Relaxed structures from a DFT study of interstitial O near the interface of amorphous Al2O3 on amorphous In3GaZn2O8

They can include metastable forms and reference structures, such as a clean host or a free molecule. Learned potentials proposed many of the starting structures, and made any amorphous part.

A periodic cell (Al52Ga10In30O159Zn20), relaxed in HSE06:
271
Lattice="11 0 0 0 11 0 0 0 26.1985" pbc="T T T"
O 0.331 10.052 0.202
O 7.534 9.455 0.251
In 8.245 3.51 0.399
O 5.531 7.169 0.61
In 2.58 3.753 0.662
Zn 6.926 0.214 0.818
Zn 3.591 0.341 0.78
O 9.241 5.161 1.017
O 5.992 3.186 1.148
Ga 5.742 5.289 1.051
In 3.466 7.461 1.094
O 1.317 7.701 1.133
In 9.379 9.085 1.093
O 3.871 5.218 1.417
In 0.102 6 1.417
Zn 0.06 2.407 1.611
O 9.189 2.252 1.712
O 3.273 9.669 1.744
O 3.305 2.037 1.918
Zn 1.336 9.707 1.947
O 1.049 3.971 2.266
O 5.861 0.125 2.442
O 9.469 7.476 2.404
O 0.873 0.788 2.57
O 8.863 10.499 2.579
Zn 8.474 5.716 2.724
In 5.36 2.124 2.789
O 6.534 5.667 2.754
O 3.926 7.269 3.144
Zn 4.15 5.186 3.423
Ga 10.334 0.082 3.507
Ga 2.355 1.532 3.474
Zn 8.888 2.71 3.545
O 0.59 6.496 3.6
O 0.257 9.434 3.624
In 4.279 9.444 3.574
O 7.172 1.963 3.951
O 9.456 4.495 4.021
Ga 10.219 7.722 4.11
O 4.749 3.516 4.188
O 6.153 8.933 4.193
In 7.272 10.702 4.167
O 3.547 0.354 4.282
In 0.668 4.434 4.31
Zn 2.333 7.103 4.296
O 10.048 1.478 4.611
In 6.455 6.911 4.591
O 2.686 5.271 4.828
O 1.79 2.583 4.875
O 8.56 7.145 5
O 2.963 8.705 5.221
Zn 1.201 9.485 5.373
In 6.335 2.895 5.621
O 8.843 10.18 5.593
O 6.878 5.005 5.68
O 10.863 8.095 5.879
Zn 4.346 0.52 6.041
O 6.368 0.502 5.998
In 8.983 4.983 6.059
In 3.146 3.886 6.207
O 0.131 4.864 6.281
O 5.184 6.95 6.269
In 9.174 1.051 6.492
Zn 1.19 1.595 6.514
O 4.545 2.401 6.611
O 8.133 2.955 6.755
In 8.911 8.416 6.839
O 1.183 10.664 6.85
Zn 0.396 6.58 7.065
In 3.912 8.271 7.12
Zn 5.88 5.482 7.313
O 10.623 2.052 7.468
O 9.367 6.419 7.63
O 4.331 10.307 7.598
O 2.151 2.832 7.736
O 1.815 7.771 7.845
O 7.192 8.759 7.947
In 6.466 10.781 8.006
O 4.188 4.724 8.075
Ga 0.954 9.474 8.201
O 8.387 0.575 8.415
In 4.025 2.556 8.699
O 10.206 9.125 8.736
O 5.973 1.74 8.94
In 7.803 2.798 8.859
O 6.844 4.831 8.915
In 0.385 3.013 9.085
Zn 8.658 5.604 9.246
O 4.387 8.051 9.223
O 9.474 3.861 9.712
Zn 2.281 7.522 9.8
In 6.582 8.169 9.847
O 1.848 9.66 9.811
In 3.983 10.138 9.835
O 3.28 1.094 9.985
In 4.816 5.235 10.039
O 6.099 10.191 10.15
In 9.254 0.138 10.233
O 10.894 1.323 10.318
Ga 10.155 8.078 10.301
O 1.803 3.779 10.372
O 8.509 7.22 10.38
O 0.519 6.923 10.581
Zn 1.53 0.435 10.656
O 4.598 3.294 10.719
Zn 5.972 1.74 10.949
O 7.983 1.742 10.897
O 3.207 6.333 11.045
O 6.012 6.542 11.108
Ga 2.952 2.8 11.547
O 9.85 9.537 11.485
In 1.383 5.339 11.811
In 9.274 3.007 11.895
O 3.735 9.607 11.977
Zn 7.871 6.436 12.129
In 4.496 7.569 12.208
O 2.079 1.338 12.306
O 10.933 3.922 12.528
O 7.957 4.563 12.549
O 5.356 1.269 12.698
O 6.253 8.602 12.683
O 2.855 4.112 12.845
Zn 5.537 10.382 12.781
O 9.99 1.337 13.264
Ga 9.925 9.005 13.277
O 8.698 7.625 13.466
Ga 0.8 1.473 13.583
In 2.483 9.532 13.634
O 0.631 8.486 13.748
O 0.868 5.825 13.849
O 3.493 7.64 13.951
Ga 5.905 2.086 14.223
O 5.737 3.931 14.2
Al 7.594 4.245 14.249
Zn 3.972 4.603 14.187
Al 0.064 4.315 14.267
O 7.711 2.436 14.477
O 1.346 0.001 14.577
In 7.146 8.544 14.576
O 6.331 10.476 14.673
O 0.888 2.837 14.799
O 9.386 9.93 14.816
O 9.412 4.526 14.914
Al 0.748 7.157 14.927
In 9.104 1.052 15.183
O 7.295 5.726 15.341
O 3.147 9.492 15.7
O 4.093 5.786 15.782
O 10.186 7.272 15.843
Al 3.707 7.743 15.774
O 5.206 1.605 15.928
Al 9 5.922 15.942
O 5.635 7.704 15.937
O 2.033 7.059 16.105
O 0.694 5 16.152
Al 6.089 0.075 16.282
Al 9.75 8.965 16.296
Al 1.816 10.517 16.257
O 2.918 3.548 16.394
Al 5.791 5.87 16.357
Al 1.209 2.567 16.526
Al 2.494 5.327 16.55
O 8.066 8.508 16.633
O 10.283 1.966 16.717
O 7.765 0.399 16.788
O 2.036 1.106 16.94
O 0.283 9.707 16.931
Al 4.468 2.878 16.98
O 0.384 4.101 17.213
O 5.666 4.208 17.214
O 5.478 9.852 17.401
Al 9.577 3.401 17.499
O 8.828 5.052 17.49
Al 6.532 8.293 17.491
O 7.883 2.826 17.91
O 3.87 7.746 17.866
O 6.614 6.407 17.953
Al 7.183 4.455 18.123
O 2.428 5.352 18.332
O 2.568 10.228 18.255
Al 7.847 1.152 18.37
Al 4.076 9.399 18.351
O 4.17 2.025 18.485
Al 0.812 9.606 18.675
Al 2.5 1.112 18.756
O 1.369 2.574 18.84
Al 2.689 6.973 18.919
Al 1.133 4.372 19.144
O 1.286 7.971 19.146
O 6.411 0.564 19.205
O 10.062 3.417 19.253
O 6.784 8.54 19.257
O 10.136 9.076 19.288
O 9.284 0.836 19.369
O 0.001 5.697 19.477
O 0.761 0.203 19.575
Al 10.832 1.826 19.58
Al 7.176 6.808 19.685
O 7.44 4.756 19.875
Al 10.635 7.41 19.901
Al 5.037 1.544 19.993
Al 9.384 5.008 19.974
O 8.895 6.787 19.998
O 4.493 9.367 20.152
Al 6.335 9.989 20.314
Al 9.445 10.321 20.279
O 3.308 0.887 20.435
O 3.402 6.761 20.519
O 1.856 4.299 20.898
O 5.897 6.406 20.878
O 5.873 2.843 20.983
O 7.935 10.199 21.083
O 0.417 1.897 21.302
Al 6.098 4.65 21.332
Al 4.787 7.777 21.282
O 5.524 0.377 21.417
Al 0.924 0.181 21.483
Al 3.756 10.48 21.499
O 0.107 7.422 21.618
O 2.041 9.813 21.558
O 9.784 4.646 21.659
Al 2.922 5.513 21.657
O 10.377 10.404 21.75
O 6.118 8.802 21.972
Al 1.356 3.095 22.099
O 4.33 4.585 22.23
Al 6.467 1.689 22.314
Al 1.65 8.15 22.391
Al 0.06 5.762 22.537
O 3.581 8.248 22.572
O 8.127 2.287 22.7
Al 7.506 9.575 22.67
O 7.14 4.853 22.841
O 1.841 6.303 22.795
O 2.735 2.416 23.026
Al 8.769 4.077 22.989
O 0.61 4.051 23.327
O 3.936 10.9 23.309
O 0.989 0.405 23.443
Al 10.4 9.985 23.442
Al 4.115 3.401 23.532
O 8.928 8.895 23.477
O 6.996 0.084 23.576
O 5.55 2.377 23.702
O 9.793 5.895 23.794
Al 2.617 0.857 23.892
O 0.692 8.789 23.859
O 4.96 6.435 24.094
Al 6.505 5.76 24.246
Al 4.099 7.904 24.207
Al 8.503 1.488 24.264
Al 5.375 10.802 24.35
Al 9.201 7.381 24.431
O 9.796 0.31 24.564
O 9.311 3.352 24.599
O 7.505 7.114 24.84
O 5.346 9.095 24.805
Al 0.046 3.829 24.962
O 3.988 3.382 25.312
O 2.776 8.05 25.342
Al 0.499 0.587 25.358
O 2.317 0.617 25.565
Al 5.661 2.57 25.606
O 6.572 4.618 25.592
Al 0.974 8.4 25.625
O 7.433 1.779 25.657
O 5.162 0.75 25.836
O 0.408 2.305 25.846
O 10.212 7.78 25.806
Al 6.502 8.209 25.819
O 1.006 4.913 25.972

A periodic cell (Al52Ga10In30O159Zn20, charge -1, net moment 1 μB), relaxed in HSE06:
271
Lattice="11 0 0 0 11 0 0 0 26.1985" pbc="T T T"
O 7.504 9.432 0.249
O 0.378 10.105 0.184
In 8.304 3.503 0.298
In 2.558 3.746 0.616
O 5.546 7.122 0.6
Zn 6.878 0.187 0.824
Zn 3.559 0.362 0.765
Ga 5.733 5.235 1.049
O 9.263 5.168 0.997
O 5.948 3.165 1.134
In 3.477 7.446 1.082
O 1.324 7.72 1.145
In 9.346 9.1 1.125
O 3.854 5.203 1.403
In 0.116 6.011 1.426
Zn 0.039 2.46 1.573
O 9.166 2.282 1.701
O 3.263 9.684 1.724
O 3.277 2.056 1.905
Zn 1.323 9.72 1.942
O 1.031 4.006 2.27
O 5.832 0.126 2.449
O 9.406 7.489 2.438
O 0.848 0.832 2.556
O 8.833 10.53 2.572
O 6.527 5.637 2.745
Zn 8.462 5.695 2.691
In 5.327 2.128 2.793
O 3.917 7.263 3.134
Zn 4.091 5.172 3.405
Ga 10.324 0.115 3.474
Ga 2.332 1.564 3.466
Zn 8.844 2.724 3.53
O 0.548 6.522 3.613
O 0.223 9.459 3.611
In 4.261 9.472 3.552
O 7.133 1.969 3.958
O 9.422 4.502 4.028
Ga 10.154 7.731 4.135
O 4.706 3.522 4.189
O 6.13 8.933 4.167
In 7.245 10.705 4.181
O 3.551 0.398 4.261
In 0.627 4.455 4.322
Zn 2.307 7.12 4.273
O 9.989 1.474 4.607
In 6.416 6.9 4.556
O 2.649 5.289 4.833
O 1.749 2.603 4.868
O 8.499 7.142 5.041
O 2.936 8.733 5.176
Zn 1.152 9.469 5.375
In 6.308 2.901 5.637
O 8.777 10.151 5.625
O 6.829 5.003 5.675
O 10.781 8.12 5.888
Zn 4.344 0.528 6.033
O 6.37 0.499 6.021
In 8.931 5.006 6.07
In 3.13 3.897 6.205
O 0.074 4.888 6.293
O 5.209 7.008 6.276
In 9.113 1.047 6.481
Zn 1.16 1.601 6.501
O 4.516 2.403 6.61
O 8.115 2.969 6.758
O 1.178 10.678 6.826
In 8.823 8.412 6.89
Zn 0.336 6.607 7.087
In 3.878 8.302 7.087
Zn 5.866 5.522 7.32
O 10.591 1.995 7.481
O 4.335 10.32 7.573
O 2.115 2.842 7.721
O 9.313 6.435 7.67
O 1.758 7.838 7.752
O 4.169 4.731 8.048
In 6.435 10.74 8.052
O 7.245 8.757 8.22
Ga 0.93 9.518 8.2
O 8.352 0.575 8.398
In 3.989 2.546 8.703
O 10.169 9.229 8.792
O 5.949 1.738 8.921
In 7.781 2.783 8.871
O 6.834 4.808 8.898
In 0.338 3.014 9.064
O 4.227 8.09 9.178
Zn 8.601 5.617 9.299
O 9.444 3.849 9.737
Zn 2.35 7.53 9.694
O 1.773 9.704 9.826
In 3.929 10.092 9.845
O 3.278 1.054 9.957
In 4.818 5.224 10.012
In 9.319 0.068 10.149
In 6.743 8.252 10.241
O 6.028 10.254 10.227
O 1.793 3.757 10.323
O 0.573 6.893 10.29
Ga 10.233 8.091 10.306
O 10.869 1.357 10.362
O 8.64 7.157 10.555
Zn 1.532 0.484 10.672
O 4.564 3.283 10.707
Zn 5.949 1.586 10.905
O 7.979 1.629 10.873
O 3.183 6.326 11.022
O 5.923 6.543 11.059
O 9.952 9.511 11.544
Ga 2.945 2.866 11.584
In 1.379 5.37 11.624
In 9.255 2.856 11.914
O 3.696 9.528 12.016
O 2.093 1.39 12.317
In 4.479 7.471 12.262
Zn 8.788 6.198 12.357
O 0 3.776 12.488
O 8.036 4.462 12.591
O 6.261 8.624 12.574
O 5.323 1.265 12.688
O 2.788 4.221 12.824
Zn 5.464 10.373 12.782
O 10.735 5.852 12.887
O 9.997 1.301 13.282
Ga 10.006 9.014 13.36
Ga 0.818 1.441 13.609
O 8.732 7.691 13.582
In 2.469 9.409 13.675
O 0.662 8.267 13.824
O 3.461 7.533 14.019
Ga 5.869 2.098 14.199
O 5.666 3.938 14.2
Al 0.058 4.341 14.189
Al 7.544 4.217 14.273
Zn 3.813 4.565 14.323
O 7.685 2.42 14.482
In 7.089 8.5 14.535
O 1.325 10.917 14.537
O 6.302 10.423 14.653
O 0.812 2.82 14.79
O 1.266 5.395 14.923
O 9.475 9.966 14.866
O 9.458 4.522 14.993
Al 0.79 7.068 15.143
In 9.139 1.095 15.229
O 7.279 5.682 15.365
O 3.132 9.453 15.715
O 5.206 1.587 15.902
O 4.013 5.789 15.888
O 10.195 7.229 15.947
Al 3.673 7.681 15.885
O 5.628 7.676 15.916
Al 8.971 5.922 15.984
Al 6.106 0.069 16.255
O 2.936 3.518 16.289
Al 9.742 8.953 16.328
Al 1.809 10.514 16.253
Al 5.74 5.838 16.375
O 1.977 7.138 16.432
Al 1.167 2.626 16.528
Al 2.247 5.235 16.527
O 8.048 8.501 16.61
O 7.773 0.414 16.773
O 10.316 2.002 16.76
O 2.003 1.123 16.896
Al 4.468 2.881 16.939
O 0.285 9.704 16.944
O 0.515 4.218 17.188
O 5.694 4.175 17.212
O 5.491 9.868 17.389
Al 9.745 3.529 17.486
Al 6.511 8.28 17.475
O 8.853 5.113 17.551
O 7.981 2.861 17.88
O 6.604 6.401 17.95
O 3.957 7.772 17.89
Al 7.222 4.443 18.113
O 2.576 10.248 18.236
Al 7.885 1.196 18.345
O 2.48 5.306 18.332
O 4.176 2.011 18.434
Al 4.092 9.431 18.351
Al 2.511 1.119 18.711
Al 0.82 9.599 18.675
Al 2.687 6.96 18.821
O 1.39 2.534 18.86
Al 1.094 4.361 19.033
O 6.446 0.589 19.199
O 1.311 7.985 19.174
O 6.792 8.547 19.24
O 10.106 3.446 19.288
O 10.132 9.067 19.275
O 9.292 0.846 19.373
O 0.009 5.714 19.507
O 0.745 0.173 19.593
Al 10.848 1.828 19.569
Al 7.186 6.813 19.669
Al 5.04 1.541 19.939
O 7.444 4.752 19.876
Al 10.65 7.417 19.912
Al 9.396 5.026 20.003
O 8.894 6.8 20.032
O 4.512 9.395 20.147
Al 6.359 9.995 20.299
Al 9.465 10.326 20.269
O 3.339 0.882 20.396
O 3.418 6.778 20.455
O 1.854 4.29 20.848
O 5.859 2.857 20.931
O 5.909 6.417 20.867
O 7.954 10.187 21.082
Al 4.78 7.78 21.239
O 0.41 1.887 21.308
Al 6.086 4.668 21.293
O 5.542 0.384 21.416
Al 0.916 0.176 21.479
Al 3.766 10.494 21.487
Al 2.925 5.508 21.56
O 0.116 7.437 21.629
O 2.059 9.831 21.574
O 9.732 4.678 21.723
O 10.381 10.385 21.758
O 6.123 8.792 21.953
Al 1.379 3.099 22.05
Al 6.408 1.734 22.249
O 4.334 4.589 22.18
Al 1.673 8.144 22.378
Al 0.111 5.768 22.543
O 3.602 8.24 22.558
Al 7.533 9.506 22.646
O 8.098 2.166 22.696
O 1.895 6.307 22.74
O 7.129 4.787 22.817
Al 8.701 3.902 22.919
O 2.759 2.401 22.971
O 0.669 4.061 23.288
O 3.937 10.896 23.309
Al 10.431 9.96 23.446
O 0.982 0.402 23.458
Al 4.111 3.416 23.497
O 8.956 8.858 23.469
O 7.016 10.974 23.635
O 5.548 2.378 23.673
Al 2.617 0.873 23.876
O 10.078 5.978 23.948
O 0.723 8.779 23.867
O 4.989 6.393 24.096
Al 8.331 1.212 24.222
Al 6.534 5.714 24.232
Al 4.098 7.846 24.188
Al 5.358 10.739 24.355
Al 9.264 7.382 24.465
O 9.775 0.268 24.56
O 9.286 3.496 24.555
O 7.548 7.069 24.821
O 5.338 9.038 24.8
Al 0.002 3.994 24.898
Al 0.48 0.659 25.337
O 3.989 3.389 25.276
O 2.787 8.024 25.339
O 2.308 0.74 25.559
O 7.422 1.751 25.64
Al 5.652 2.566 25.59
O 6.58 4.574 25.581
Al 0.985 8.43 25.637
O 5.151 0.729 25.816
O 0.339 2.393 25.8
Al 6.512 8.156 25.798
O 10.204 7.863 25.863
O 1.038 4.963 25.969

A periodic cell (Al52Ga10In30O159Zn20, charge -1, net moment 1 μB), relaxed in HSE06:
271
Lattice="11 0 0 0 11 0 0 0 26.1985" pbc="T T T"
O 7.527 9.459 0.237
O 0.331 10.055 0.196
In 8.247 3.522 0.377
In 2.57 3.747 0.639
O 5.529 7.174 0.606
Zn 6.923 0.22 0.807
Zn 3.591 0.339 0.763
O 9.233 5.172 1.019
Ga 5.732 5.287 1.039
O 5.976 3.188 1.134
In 3.461 7.459 1.082
O 1.305 7.695 1.127
In 9.366 9.079 1.084
O 3.857 5.217 1.397
In 0.097 5.991 1.419
Zn 0.05 2.424 1.605
O 9.178 2.269 1.71
O 3.258 9.67 1.735
O 3.286 2.039 1.903
Zn 1.321 9.699 1.945
O 1.034 3.992 2.264
O 5.856 0.136 2.425
O 9.422 7.488 2.417
O 0.859 0.801 2.563
O 8.845 10.502 2.568
O 6.516 5.659 2.743
Zn 8.455 5.711 2.725
In 5.345 2.129 2.782
O 3.897 7.256 3.136
Zn 4.106 5.174 3.406
Ga 10.324 0.087 3.482
Ga 2.346 1.538 3.47
Zn 8.858 2.707 3.545
O 0.539 6.5 3.606
O 0.234 9.437 3.615
In 4.245 9.441 3.573
O 7.141 1.964 3.961
O 9.421 4.49 4.029
Ga 10.155 7.724 4.128
O 4.71 3.514 4.179
O 6.125 8.929 4.164
In 7.248 10.695 4.171
O 3.555 0.367 4.268
In 0.626 4.439 4.322
Zn 2.289 7.1 4.276
O 9.998 1.452 4.612
In 6.415 6.902 4.575
O 2.647 5.271 4.822
O 1.751 2.583 4.863
O 8.503 7.128 5.024
O 2.926 8.698 5.197
Zn 1.149 9.452 5.384
In 6.31 2.889 5.64
O 8.78 10.137 5.627
O 6.825 4.993 5.672
O 10.78 8.1 5.88
Zn 4.362 0.498 6.038
O 6.387 0.489 6.029
In 8.926 4.993 6.076
In 3.132 3.882 6.194
O 0.07 4.865 6.294
O 5.213 7.002 6.291
In 9.104 1.038 6.485
Zn 1.161 1.585 6.507
O 4.513 2.381 6.596
O 8.12 2.964 6.759
O 1.196 10.66 6.831
In 8.833 8.407 6.911
Zn 0.32 6.588 7.085
In 3.852 8.261 7.111
Zn 5.884 5.519 7.333
O 10.592 1.965 7.495
O 4.352 10.28 7.566
O 2.112 2.843 7.713
O 9.304 6.419 7.672
O 1.721 7.799 7.784
O 4.168 4.72 8.023
In 6.435 10.718 8.07
Ga 0.918 9.501 8.201
O 7.256 8.739 8.253
O 8.338 0.582 8.402
In 3.991 2.529 8.687
O 10.157 9.185 8.75
O 5.952 1.735 8.924
In 7.776 2.814 8.877
O 6.84 4.808 8.899
In 0.342 3.034 9.051
O 4.152 8.056 9.193
Zn 8.595 5.632 9.33
O 9.463 3.874 9.741
Zn 2.266 7.513 9.745
O 1.734 9.687 9.84
In 3.916 10.068 9.829
O 3.259 1.02 9.888
In 4.713 5.251 9.993
In 9.29 0.141 10.152
O 6.022 10.233 10.238
O 1.772 3.805 10.321
Ga 10.198 8.125 10.31
In 6.785 8.242 10.302
O 10.87 1.39 10.368
O 0.503 6.891 10.431
O 8.65 7.138 10.616
Zn 1.528 0.492 10.651
O 4.536 3.288 10.686
Zn 5.939 1.652 10.906
O 7.976 1.718 10.887
O 5.872 6.533 11.023
O 3.104 6.307 11.051
O 9.877 9.599 11.476
Ga 2.915 2.904 11.573
In 1.276 5.334 11.729
In 9.335 2.877 11.927
O 3.705 9.55 11.988
In 4.442 7.477 12.216
O 2.128 1.391 12.287
Zn 8.981 6.26 12.495
O 0.093 3.647 12.571
O 6.247 8.607 12.555
O 5.343 1.262 12.68
O 8.194 4.533 12.72
Zn 5.485 10.371 12.71
O 2.8 4.232 12.833
O 10.009 1.261 13.3
O 10.86 6.004 13.306
Ga 9.995 9.219 13.308
O 8.747 7.862 13.513
Ga 0.833 1.549 13.563
O 0.657 8.476 13.687
In 2.491 9.496 13.655
O 3.474 7.583 13.981
Ga 5.874 2.056 14.21
O 5.629 3.914 14.191
Al 0.109 4.335 14.239
Al 7.437 4.207 14.267
Zn 3.757 4.523 14.386
O 1.384 0.019 14.532
O 7.684 2.438 14.492
In 7.092 8.527 14.51
O 6.295 10.435 14.643
Al 0.604 6.983 14.675
O 0.904 2.84 14.844
O 9.493 10.03 14.891
O 1.48 5.396 14.974
In 9.176 1.131 15.251
O 9.633 4.422 15.318
O 7.325 5.642 15.386
O 3.118 9.442 15.726
O 10.199 7.226 15.818
Al 3.688 7.688 15.806
O 5.237 1.572 15.922
O 3.996 5.823 15.931
O 5.651 7.672 15.896
Al 8.999 5.934 16.045
O 1.845 7.164 16.108
Al 1.809 10.537 16.221
Al 6.134 0.055 16.262
O 3.019 3.496 16.31
Al 9.796 8.938 16.274
Al 5.74 5.853 16.392
Al 1.218 2.594 16.578
Al 2.279 5.147 16.589
O 8.096 8.477 16.59
O 7.795 0.42 16.768
O 10.386 1.994 16.785
O 2.073 1.108 16.916
O 0.32 9.698 16.928
Al 4.527 2.858 16.969
O 0.623 4.242 17.172
O 5.716 4.188 17.211
Al 9.794 3.614 17.308
O 5.509 9.836 17.378
Al 6.57 8.284 17.462
O 8.882 5.199 17.653
O 8.024 2.901 17.785
O 3.823 7.768 17.821
O 6.591 6.427 17.948
Al 7.247 4.452 18.11
Al 7.906 1.246 18.317
Al 4.091 9.407 18.325
O 2.599 10.254 18.279
O 2.487 5.352 18.353
O 4.211 2.023 18.468
Al 2.546 1.117 18.731
Al 0.839 9.621 18.664
O 1.435 2.551 18.832
Al 2.699 6.968 18.92
Al 1.078 4.372 19.037
O 6.466 0.624 19.167
O 10.166 3.489 19.176
O 1.313 7.996 19.152
O 6.808 8.557 19.23
O 10.145 9.097 19.262
O 9.297 0.89 19.357
Al 10.857 1.861 19.505
O 0.032 5.761 19.469
O 0.747 0.199 19.564
Al 7.187 6.822 19.677
O 7.437 4.758 19.866
Al 9.411 5.043 19.893
Al 10.639 7.446 19.897
Al 5.069 1.559 19.973
O 8.896 6.817 20.015
O 4.522 9.38 20.129
Al 9.471 10.365 20.243
Al 6.368 10.019 20.267
O 3.339 0.903 20.421
O 3.425 6.786 20.515
O 1.84 4.319 20.871
O 5.914 6.426 20.875
O 5.882 2.858 20.977
O 7.958 10.214 21.052
O 0.414 1.91 21.265
Al 6.115 4.665 21.309
Al 4.804 7.796 21.276
Al 0.922 0.2 21.444
O 5.558 0.387 21.385
Al 3.773 10.497 21.471
O 9.786 4.663 21.605
Al 2.918 5.514 21.617
O 0.107 7.461 21.616
O 2.054 9.84 21.552
O 10.382 10.416 21.735
O 6.133 8.818 21.967
Al 1.349 3.113 22.054
O 4.333 4.599 22.211
Al 6.481 1.706 22.296
Al 1.658 8.166 22.375
Al 0.061 5.773 22.482
O 3.59 8.267 22.565
Al 7.527 9.595 22.637
O 8.138 2.303 22.687
O 7.147 4.861 22.83
O 1.844 6.314 22.764
O 2.726 2.426 23.003
Al 8.791 4.107 22.957
O 0.599 4.055 23.3
O 3.951 10.924 23.283
O 0.982 0.415 23.434
Al 10.415 10.003 23.424
Al 4.113 3.406 23.503
O 8.938 8.912 23.464
O 7.008 0.095 23.561
O 5.552 2.386 23.685
O 9.785 5.904 23.748
Al 2.615 0.864 23.863
O 0.701 8.803 23.854
O 4.964 6.445 24.099
Al 8.505 1.499 24.247
Al 6.509 5.765 24.231
Al 4.096 7.91 24.198
Al 5.383 10.808 24.328
Al 9.204 7.39 24.402
O 9.797 0.321 24.558
O 9.315 3.37 24.587
O 7.509 7.121 24.826
O 5.336 9.105 24.801
Al 0.053 3.828 24.936
Al 0.504 0.591 25.344
O 3.984 3.386 25.289
O 2.772 8.046 25.337
O 2.324 0.617 25.541
O 7.434 1.791 25.643
Al 5.656 2.573 25.588
O 6.573 4.627 25.585
Al 0.968 8.401 25.615
O 5.164 0.754 25.819
O 0.417 2.31 25.841
O 10.206 7.781 25.791
Al 6.496 8.211 25.803
O 0.999 4.914 25.958
